CaRuCuSi2 [I-4m2] / PBEsol / bulk modulus B_0: 119 GPa
KNa2Au3SbP [R3m] / rev-vdW-DF2 (remark: doubtful: the gap is so narrow that the bands may be crossed or inverted) / calculated smallest direct gap: 0.387 eV
Y6AlGaN2 [Fm-3m], +2.25% shear strain between [110] and [001] / PBEsol (remark: without LO-TO splitting) / highest optical phonon frequency at Γ: 445 cm^-1
Cs4H4TeS3 [Cm] / PBEsol (remark: without LO-TO splitting) / highest optical phonon frequency at Γ: 3957 cm^-1
Hf2Zr3NbN6 [P-6m2] / PBEsol / D(E) averaged from about 0.4 eV below to about 0.4 eV above E_F: 0.291 states/eV per atom / modulus of rigidity (Hill average): 166.5 GPa / E_VRH: 416.9 GPa / stiffness matrix element C11: 527.3 GPa / stiffness matrix element C12: 151.9 GPa / stiffness matrix element C13: 151.0 GPa
LiMgInO3 [Imm2] / rSCAN (remark: doubtful: it includes the strain energy of another functional's geometry) / ΔE_f: -2.3 eV per atom
NbFe4Pd [F-43m] / r2SCAN / lowest q = 0 optical phonon frequency ν_opt (minus sign if imaginary): 142.1 cm^-1
Mg3VO4 [P2/c], under biaxial strain of -2.4% in the (100) plane / r2SCAN / largest local spin magnetic moment μ_spin: 2.237 μB / mean in-plane stress (negative in compression): -9.772 GPa
W3MoSe8 [P-6m2], under biaxial strain of -2.4% in the (0001) plane / GFN1-xTB (tight binding) (remark: doubtful: it relaxed to a cell whose proportions differ from the given one's by over 8%) / elastic strain energy: 13.54 meV per atom / mean in-plane stress (negative in compression): -4.969 GPa
AcScTeO6 [P312] / LMBJ (remark: doubtful) / directionally averaged hole effective mass (harmonic mean): 2.132 m_0
SrMoAsO6 [P312] / LAK (remark: doubtful: it includes the strain energy of another functional's geometry) / ΔE_f: -2.2 eV per atom
HgBe4STe4 [R3m] / r2SCAN / directionally averaged hole effective mass (harmonic mean): 0.363 m_0